{"compound": "surface step Co(CH2CHCH2)(CO)3(ads) → Co(CO)3(ads) + CH2CHCH2(ads) on Co/Si-terminated CoSi(100) with a preadsorbed N(CH3)2 coverage of 2.6 nm⁻²", "system": "1.56 nm² surface supercell", "method": "harmonic transition-state theory on rev-vdW-DF2", "remark": "this method missed its lab check on clean surfaces' barriers; an adsorbed state may be short-lived; the path may rise further; only an estimate, as no saddle converged; may be too fast, as any rise to the separated fragments isn't counted; further bonds break past the saddle", "log10 kf(200 °C) in s⁻¹": 8.0, "log10 kf(300 °C) in s⁻¹": 9.0, "log10 kf(400 °C) in s⁻¹": 9.7}